First-principles data

Within PBEsol ΔSCF on r2SCAN+rVV10 geometries, a C atom (in a molecule with no bond to the surface; bonded to 3 H and Si; one of 2 alike) of intact adsorbed SiMe2(NMe2)2 on SiO2(101) (α-cristobalite, single SiOH: 4.9 nm⁻²) (θ = 0.61 nm⁻²) (remark: its lab check passed, but had no case like this) is found to have a core-level C 1s binding energy (from the vacuum level of the adsorbate-free surface, calibrated to one measured line) of 290.06 eV.